Computed values

Ti3Mn2C [R32] / r²SCAN / heat of formation -0.29 eV/atom
Co4Pd6Pt4Be [I4/mmm, No. 139] / r²SCAN / heat of formation -0.15 eV/atom
Ni3TeO6-type Mn2FeWO6 / PBE0 / heat of formation -1.98 eV/atom
Mg2FeInMo2O8 [Imm2, No. 44] / r2SCAN+U / heat of formation -2.21 eV/atom
FeSi [P4/mmm, No. 123] / r²SCAN / heat of formation -0.23 eV/atom; vs experimental value: FeSi (P213): formation enthalpy -80.33 kJ/mol, or -0.4163 eV/atom (298 K)
Fe3O2F5 [P21/c] / HSE06 / heat of formation -2.35 eV/atom
Sc2Ti3Co3Pd12 [R-3m, No. 166] / r²SCAN / heat of formation -0.61 eV/atom
GaTi2SbO8 [P2/c] / r2SCANh / heat of formation -2.56 eV/atom
RaRuO4 [I4_1/amd, No. 141] / r²SCAN / heat of formation -1.74 eV/atom
MnScN2 [P-4b2] / r²SCAN / heat of formation -1.37 eV/atom
Ti2TcO6 [P-42_1m, No. 113] / r2SCAN+U / heat of formation -2.78 eV/atom
BeCN2 [P6_3cm, No. 185] / r2SCAN+rVV10 / heat of formation -0.65 eV/atom